Calculated properties

BaZnW2Te6 [P-1] by r²SCAN -> volume 31.6 Å3/atom